Calculated properties

At the DFT (PBEsol) level, corundum-type titanium(III) oxide shows a volumetric mass density of 4.69 g/cm3, an energy relative to competing phases of 19 meV per atom and a N(E_F) of 0.42 per eV per atom. Measurements on it find a density of 4.486 g/cm³ (298 K).
At the DFT (r2SCAN) level, LiVSe2 (lithium vanadium selenide) (P63/mmc, hexagonal) shows a highest magnetic moment on any atom of 1.62 μ_B, a magnetization of 0.00 T and an energetic preference for ferromagnetism over the lowest-lying alternative ordering of -185 meV per magnetic atom.
At the r²SCAN+rVV10 level, Al4As2S3 (Cc, monoclinic) shows a heat of formation of -0.94 eV/atom.
According to DFT (r2SCAN), the (100) surface plane of MgSnSbAs (I212121, orthorhombic) has a surface formation energy of 0.60 J/m2.
According to DFT (r2SCAN), Ba3LaZr2Ti2N8 (Cm, monoclinic) has a volume per atom of 16.6 Å3/atom.
At the r²SCAN+rVV10 level, the (0001) surface plane of Ni3AlTe2 (nickel aluminum telluride) (P63/mmc, hexagonal) (NM calculation) shows a surface formation energy of 0.23 J/m2.
According to r²SCAN with the gap of HSE06, with independent particles, half-Heusler HfPdSn has an imaginary part of the film's refractive index at 365 nm of 3.09 and a film n at 365 nm of 3.78.
At the r²SCAN+rVV10 level, LiHfFeAs (lithium hafnium iron arsenide) (F-43m, cubic) shows a volumetric mass density of 10.07 g/cm3, an energy relative to competing phases of 416 meV per atom and a cohesive energy of 4.39 eV/atom.
According to DFT (r2SCAN), the (111) surface plane of Co7Ni8Ga intermetallic (Pmm2, orthorhombic) has a surface formation energy of 2.45 J/m2.
According to DFT (r2SCAN), the (110) surface plane of Zr8Re intermetallic (C2/m, monoclinic) has a surface formation energy of 1.74 J/m2.
At the DFT (r2SCAN) level, Nb4As3Se (P-6m2, hexagonal) shows a heat of formation of -0.80 eV/atom.
At the r²SCAN+U level, Cu2MgTiO4 (copper magnesium titanium oxide) (C2/m, monoclinic) shows a volumetric mass density of 4.82 g/cm3 and an energy relative to competing phases of 25 meV per atom.